First-principles data

RPBE run on LaNi₂GeSb [P4/nmm, tetragonal] (remark: +1.02 eV on another face) finished: RPBE ΔΔE_ads (H − CO) = 1.25 eV